Simulation summary

Q: What does r2SCAN meta-GGA give for amorphous Ge16Sb23Se61 (remark: a learned potential made the glass)?
A: The ε(0) is 15.5.